First-principles data

crystal, system, method, remark, "ΔG(IM2) relative to isolated reactants (adduct, T = 25 °C) [kJ mol⁻¹]"
the aqueous cleavage of the Si-O bond of SiF3-OB(OH)2 (a cluster model of borosilicate glass) by HF2⁻, "3 further explicit waters, etchant at 1 mol/L, associative path", ωB97M-V/C-PCM//B3LYP-D4, this method missed its lab check, -24.0